First-principles data

LiGeVTe$_{3}$ (P2$_{1}$/m)
functional: r2SCAN+rVV10
density of states effective mass of holes: 3.2 mₑ
effective density of states at the valence band edge at room temperature: 1.5e+20 per cm³
ΔE to next VB (same spin): 0.00 eV